DFT results

## rhombohedral NaMn(CN)<sub>3</sub>(01-12) surface [No. 148], outermost layer N, subsurface NaC
r²SCAN results
change in distance of the outermost N atoms from the slab midplane on relaxation: 0.12 Å

## tetragonal Sc<sub>5</sub>MgCo<sub>4</sub>(1 0 1) surface [No. 123], outermost layer Co, subsurface Sc and Co
r²SCAN results
change in distance of the outermost Co atoms from the slab midplane on relaxation: -0.16 Å

## cubic PbSe(2 1 1) surface [No. 221], outermost layer PbSe, subsurface PbSe
r²SCAN+rVV10 results
change in distance of the outermost Pb atoms from the slab midplane on relaxation: -0.24 Å
change in distance of the outermost Se atoms from the slab midplane on relaxation: 0.18 Å

## orthorhombic PrRe<sub>4</sub>Si<sub>2</sub>(1 1 0) surface [No. 65], outermost layer half a layer of Pr, subsurface Re
r²SCAN results
change in distance of the outermost Pr atoms from the slab midplane on relaxation: -0.23 Å

## monoclinic YWN<sub>3</sub>(1 0 -1) surface [No. 11], outermost layer N, subsurface Y
r²SCAN results
change in distance of the outermost N atoms from the slab midplane on relaxation: -0.13 Å

## NaCl-type CsH(1 1 0) surface, outermost layer CsH, subsurface CsH
r²SCAN+rVV10 results
change in distance of the outermost Cs atoms from the slab midplane on relaxation: -0.04 Å
change in distance of the outermost H atoms from the slab midplane on relaxation: -0.15 Å

## rock-salt MnN(2 1 0) surface, outermost layer MnN, subsurface MnN
r²SCAN results
change in distance of the outermost Mn atoms from the slab midplane on relaxation: -0.06 Å
change in distance of the outermost N atoms from the slab midplane on relaxation: -0.12 Å

## orthorhombic LaPdIn<sub>4</sub>(1 1 2) surface [No. 63], outermost layer In, subsurface Pd
r²SCAN results
change in distance of the outermost In atoms from the slab midplane on relaxation: -0.03 Å